According to r2SCAN + SOC, C15 NaPt₂ (r2SCAN structure) has a ballistic conductance per unit area across the (001) plane of 0.544 ×10¹⁵ S/m², a ballistic conductance per unit area across the (110) plane of 0.542 ×10¹⁵ S/m² and a ballistic conductance per unit area across the (111) plane of 0.520 ×10¹⁵ S/m².